| crystal | symmetry | theory | ratio of bulk modulus to shear modulus | longitudinal sound velocity vL [km s⁻¹] | transverse sound velocity [km s⁻¹] | average acoustic velocity [km s⁻¹] | Debye temperature θD [K] | glass limit of κ_lat [W/(m K)] |
|---|---|---|---|---|---|---|---|---|
| Cu5Cr2O10 | P-1 | r2SCAN+U | 2.28 | 4.79 | 2.52 | 2.82 | 367 | 1.0 |